Calculated properties

At the hybrid DFT (HSE06) level, an O vacancy with added N near the interface of orthorhombic Hf0.5Zr0.5O2(100) on amorphous Al2O3 (0.0 Å into the amorphous Al2O3 from interface 1) (remark: one site in one model; a metastable level; includes a wider rearrangement of the stack; this method missed its lab check) shows an E(+4/+3) − Ev, orthorhombic Hf0.5Zr0.5O2 of 1.64 eV.
At the PBE0-D3(BJ) on r²SCAN+rVV10 geometries level, the reaction Si-CH3 + HBr → Si-Br + CH4 of one molecule with one Si-CH3 bond in non-crystalline SiC hydrogenated to 42 at.% H (cell formula Si40C44H60) (at one 1.89 Å bond picked as typical, with the attacked Si bonded to 3 C and 1 Si, and the leaving C to 3 H and 1 Si at angles of 107°, 107° and 119° to the bond) (remark: the glass is a bond-switching model; the highest of 2 saddles) shows a calculated Eg (Γ point, TS) of 3.89 eV.
According to DFT (PBEsol), a 4-atom Nb cluster on bare GaAs(110) (lowest form found, unreacted with the surface) (remark: the same calculation in r2SCAN+rVV10 missed its lab check; an atom lies within the surface; a much lower form counts as reacted only by a slightly stretched bond; a larger cell may hold a lower, longer shape; rests on an intact structure that is metastable against reacting with the surface; the flat form isn't level) has a binding energy of one atom to the rest of the adsorbed cluster, relative to an isolated adatom (positive if bound) of 0.22 eV.
At the HSE06 on r²SCAN geometries level, an O atom (bonded to 3 Ga; 3.99 Å from the defect) at an O vacancy (charge +2; the missing O was bonded to 3 Ga; nearest metals Ga at 2.4 Å, Ga at 2.5 Å, Ga at 2.7 Å, Ga at 3.1 Å and Ga at 3.7 Å) in Ga2O3 (amorphous) (remark: such values missed their lab check; a learned potential made the glass; includes a lasting rearrangement of the glass) shows a ¹⁷O C_Q of 5.21 MHz.
According to hybrid DFT (HSE06), interstitial O near SiO2 on the (0001) and (000-1) faces of 4H-SiC (0.6 Å into the amorphous SiO2 from interface 2, the C face, (000-1), of 4H-SiC against SiO2, bonded to 1 C + 2 Si at charge +2, bonded to 2 Si at charge -2) (remark: one site in one model; one charge is only metastable; this method missed its lab check) has a Fermi level above the 4H-SiC VBM at which charge states +1 and 0 have equal formation energy of -0.93 eV, a +1/0 ionization level below the CBM of 4H-SiC of 4.07 eV, a trap energy ET − EV for the +1/0 transition, with respect to the a-SiO2 valence band of 1.39 eV and an energy from the +1/0 transition level up to the amorphous SiO2 CBM of 6.08 eV.
At the LAK on r²SCAN geometries level, an O atom (bonded to 3 In and 1 Zn; 3.03 Å from the defect) at interstitial H (charge +1; as a hydroxyl; nearest metals In at 2.7 Å, In at 2.8 Å, Zn at 2.8 Å, In at 2.9 Å and In at 3.1 Å) in amorphous In-Zn oxide (In:Zn = 2:1) (remark: such values missed their lab check; a learned potential made the glass; the sign means little, as η is near 1) shows a ¹⁷O C_Q of -2.42 MHz.
At the HSE06 ΔSCF on r²SCAN geometries level, the B–vacancy complex (B(Mg)–V(O)) in magnesium oxide MgO (charge +1, atom: B with 2 O at 1.43 Å and 3 Mg at 2.37 to 2.45 Å, part of the defect) (remark: such values missed their lab check, which had only other elements) shows a ΔEB(B 1s) relative to B_Mg (q = +1) of -2.08 eV.
According to PBE0-D3(BJ)//ωB97X-D3(BJ), the gas-phase dissociative electron attachment e⁻ + Ge(OH)(iPr-amd) → Ge(iPr-amd)⁻ (rearranged) + OH (iPr-amd: N,N'-diisopropylacetamidinato) (remark: not checked against measurements) has a 0 K thermochemical threshold energy of 3.80 eV.
At the DFT (r2SCAN) level, Y at the Σ13 (320)[001] symmetric tilt grain boundary in fcc Cu (most stable site, one solute atom per 0.69 nm²) shows a smallest Y-Cu spacing around the Y solute of 2.77 Å, a Bader charge of the Y solute of 1.64 e and an yttrium solute atomic volume from Voronoi analysis of 15.9 Å³.
At the ωB97X-D3(BJ) level, gaseous MnEt(CO)5⁻ (doublet, anion of: pentacarbonyl(ethyl)manganese) shows a zero-point energy of 2.903 eV.
According to optB88-vdW//rev-vdW-DF2, SiHF3 adsorbed on CoSi2(110) exposing both Co and Si atoms (remark: the same calculation in rev-vdW-DF2 missed its lab check on binding energies) has a harmonic Gibbs free energy of adsorption at 10 Pa and 200 °C of 0.81 eV, a harmonic Gibbs free energy of adsorption at 10 Pa and 300 °C of 1.02 eV and a harmonic Gibbs free energy of adsorption at 10 Pa and 400 °C of 1.23 eV.
At the hybrid DFT (HSE06) level, Li on Ga's site next to Sc on Ga's site in wurtzite GaN (P63mc) (charge 0, spin 1, about Cs symmetry, nucleus: Ga with 4 N at 1.93 to 1.96 Å, 1.96 Å from the atom with the most spin, mean of 2 alike) shows an e²qQ/h for ⁶⁹Ga of 15.0 MHz, a ηQ of 0.16, a site spin magnetisation (Voronoi-cell integration) of -0.003 electrons, an atomic s spin population ρs (PAW sphere) of -0.005 electrons, a l = 1 component of the spin population in the atom's PAW sphere of -0.009 electrons and a d-projected spin magnetization within the atom's PAW sphere of 0.010 electrons.
According to RPBE ΔSCF on r²SCAN+rVV10 geometries, a C atom (bonded to 2 H and 2 C; one of 2 alike) of intact adsorbed tricarbonyl(1,3-cyclohexadiene)ruthenium on bare Co(0001) (coverage 1.19 per nm²) (remark: not checked against measurements; the hole is probably overscreened in this small cell; a charge-transfer final state, so the main line may lie higher) has a core-level C 1s binding-energy shift (relative to C bonded to 2 H and 2 C in gaseous Ru(chd)(CO)3, after adding the adsorbate-free surface's work function) of -0.91 eV.
According to transition-state theory on rev-vdW-DF2//r²SCAN+rVV10, the reaction AlMe2(OiPr) → AlMe(OiPr)* + Me* (dissociative adsorption) on clean (110) surface of Ta (1.23 nm² cell) (remark: r2SCAN+rVV10 missed its lab check on barriers; a barrierless path may exist; a lower path may exist; the saddle may be that of another motion) has a log10(k/s⁻¹) from the adsorbed state at 100 °C of 11.8 and a log10(k/s⁻¹) from the adsorbed state at 200 °C of 12.1.
According to hybrid DFT (HSE06), the Au–N complex (Au(Si)–N(Si)) in Si (net spin 2 μB at charge 0 and 1 μB at charge -1) (remark: the spin is unsure; from an extrapolated curve; such barriers missed their lab check, and real ones can be far lower) has a classical barrier for electron capture at charge state 0 (configuration-coordinate diagram) of 0.13 eV and a classical h⁺ capture barrier (CCD curve crossing, q_initial = -1) of 0.52 eV.
At the PBE0-D3(BJ)/SMD//B3LYP-D4 with no outer waters level, the aqueous conversion of [MoO2(C7H4O3)(OH)(H2O)]⁻ (distorted octahedral, singlet, ligand bound by 1 carboxyl O and 1 phenolic O) to [MoO2(C7H4O3)(OH)]⁻ (trigonal bipyramidal, singlet, ligand bound by 1 carboxyl O and 1 phenolic O) (balanced by liquid water; ligand, in any protonation state: salicylate) (remark: not checked against measurements) shows a ΔG° at 25 °C of -8.6 kJ/mol.
According to LAK on r²SCAN geometries, an O atom (neighbours Ga at 1.88 Å (which has 3 O), Zn at 1.95 Å (5 O), Zn at 2.06 Å (4 O), In at 2.18 Å (6 O); 2.83 Å from the defect) at an O vacancy (charge +1; the missing O was bonded to 3 Ga; nearest metals Ga at 1.8 Å, Ga at 1.9 Å, Ga at 2.2 Å, Zn at 2.8 Å and Ga at 3.5 Å) in amorphous 1:2:1 indium-gallium-zinc oxide (remark: a learned potential made the glass; this form is never the stable one in HSE06) has a s contribution to the local spin moment in the PAW sphere of 0.007 electrons and a p contribution to the atom's net spin in its projector augmented-wave (PAW) sphere of 0.054 electrons.
According to hybrid DFT (HSE06), an As dangling bond (backed by one Al, one Ga and one In) with added O near the interface of Al2O3 on As-terminated In0.5Ga0.5As(001) (0.8 Å into the In0.5Ga0.5As from interface 2, the lower As-terminated (001) face of In0.5Ga0.5As against Al2O3) (remark: one site in one model; the passivant also bonds to other atoms; this method missed its lab check) has an isotropic As-75 hyperfine coupling constant of the atom with the largest spin density, charge state 0 of 450.4 MHz.
According to PBE0-D3(BJ)//ωB97X-D3(BJ), gaseous Re(CH3N(CH3)NH)Cl4 (remark: the singlet is spin-contaminated, so the true gap may be twice this; strong spin-orbit coupling is left out) has a singlet–triplet gap (ES − ET) of 42.2 kJ/mol.
According to LC-ωPBE-D3(BJ)/SMD//B3LYP-D4, acid-hydrolytic Ge-H bond rupture in the GeH(SiH3)2-H cluster of SiGe with H3O⁺ in water (3 further explicit waters, etchant at 1 mol/L, direct path with no adduct) (remark: this method missed its lab check; the change with temperature is unreliable; ωB97M-V's barriers for Ge and SiGe are far above those from measured etch rates) has a log10 k (Eyring, per bond, k in s⁻¹, 80 °C, 1 M etchant) of -11.4 and a log10 k (Eyring, per bond, k in s⁻¹, 160 °C, 1 M etchant) of -8.5.
According to r²SCAN+rVV10, an Os adatom on Mo(110) (remark: this method missed its lab check on metal adatoms) has an adsorption energy relative to the free atom (negative = bound) of -7.424 eV.
At the DFT (r2SCAN) level, N on P's site next to O on P's site in zinc-blende GaP (F-43m) (charge -1) shows a net atomic charge from Bader analysis for one Ga atom 6.0 Å from the center of the defect of 0.78 e and a net atomic charge from Bader analysis for one P atom 6.0 Å from the center of the defect of -0.81 e.
At the HSE06 on r²SCAN+rVV10 geometries level, antipolar orthorhombic (Pbca) Hf0.75Zr0.25O2 with Al on 6.25% of the cation sites and compensating vacancies on 1.56% of the O sites (stress-free, one quasi-random Hf23Zr7Al2O63 cell) (remark: not checked against measurements) shows a calculated energy band gap (counting any defect levels) of 5.36 eV.
According to hybrid DFT (HSE06), interstitial H near the interface of pseudomorphic Si on Si0.75Ge0.25(001) (4.1 Å into the Si from interface 1, bonded to 2 Si at charge +1, bonded to 1 Si at charge -1) (remark: one site in one model; a metastable level; this method missed its lab check) has a defect transition level (+1/0) above EV of Si0.75Ge0.25 of 0.69 eV, an EC − Et (+1/0, Si0.75Ge0.25) of 0.32 eV, an E(+1/0) − EV, with EV of Si of 0.85 eV, an EC − Et (+1/0, Si) of 0.13 eV, a defect transition level (0/-1) above EV of Si0.75Ge0.25 of 0.47 eV and an EC − Et (0/-1, Si0.75Ge0.25) of 0.54 eV.